HSE06 predicts that triclinic CdMnNbO6Zn in No. 1 (↑↓↑↓ spin stacking of (001) planes) has a total magnetic moment per atom of 0.00 Bohr magnetons per atom.

rMGGAC gives hexagonal Br3CoK in No. 194 (ferromagnetically ordered) a density of electronic states g(E) within roughly 0.2 eV on either side of the Fermi level of 1.135 states/eV per atom, a DOS spin polarization near E_F of -99.99 % and a largest atomic spin magnetic moment of 2.634 μ_B.

LAK predicts that rhombohedral Ca3O6S in No. 148 has a mean atomic volume of 11.4 Å3/atom.

PBEsol predicts that trigonal AlAs2Ga2P in No. 156 (at 3 GPa) has a hole conductivity effective mass (directional harmonic mean) of 0.179 mₑ.